Hg2SiS4 [I-42m, No. 121] by PET-OMat-S (machine-learned potential) → ΔHf -0.4 eV atom⁻¹
MnBSi [P21/m] by r2SCAN meta-GGA → electronic DOS in a window of about ±0.2 eV centered on the Fermi energy 0.177 states/eV per atom
hexagonal La2O2S [P-3m1], As substituting for S, under +3% of biaxial strain in the (0001) plane, 16.7% As by HSE06 hybrid DFT (remark: doubtful: the cells may be in different spin or electronic states, so their differences needn't come from the stated change) → calculated maximum gap around the Fermi energy 2.494 eV, calculated E_LUMO − E_HOMO 0.000 eV
AuIn4Sb [R-3m], (11-20) surface, 9.2 Å film by r2SCAN meta-GGA → average nearest-neighbour interatomic distance 2.881 angstrom, film thickness measured between the outermost atomic centers 7.461 angstrom, min. internuclear distance 2.787 angstrom
RhCo4Ga5 [P4/mmm, No. 123], (110) face, 8.2 Å film by DFT (PBEsol) → electronic DOS in a window of about ±0.2 eV centered on the Fermi energy 0.704 states/eV per atom, spin polarisation in the vicinity of the Fermi level -2.97 %, highest spin moment of any atom 0.122 Bohr magnetons
WPt4 [I4/m, No. 87] by DFT (PBEsol) → electronic DOS in a window of about ±0.4 eV centered on the Fermi energy 0.817 states/eV per atom
Pd4CuAl3 [P4/mmm, No. 123] by DFT (PBEsol) → modulus of rigidity (Hill average) 49.45 GPa, Hill-averaged Young's modulus 135.5 GPa, elastic constant C11 200.5 GPa, elastic constant C12 160.4 GPa, elastic constant C13 163.0 GPa, elastic constant C33 195.4 GPa
CaMgN12 [F222] by DFT (PBEsol) → me* 0.77 mₑ
YB [Cmcm, No. 63], (100) face, 7.0 Å film by HISS (remark: doubtful: it includes the strain energy of another functional's geometry) → γ_surf 1.7 J m-2
Cu2SiSSe2 [Cmc21], In substituting for Si, 1 in 6 by HSE06 hybrid DFT → calculated maximum gap around the Fermi energy 1.661 eV, calculated E_LUMO − E_HOMO 0.000 eV
damiaoite (PtIn2), Mo at the Pt position (Mo(Pt)), 1 in 8 by DFT-LDA (remark: doubtful: it includes the strain energy of another functional's geometry) → ΔE_sub 3.4 eV
ordered Sn0.5Ge0.125Si0.375 [P1, No. 1], neutral Sn-site vacancy (V(Sn)) (next to 2 Si and 2 Sn), 32-atom cell, from the pure elements by r2SCAN meta-GGA → E_f 1.6 eV